Task: estimate the SevenNet-0 (machine-learned potential) result for BaSrZr2O6 (Cmmm, #65).
Answer: volume 15.0 Å3/atom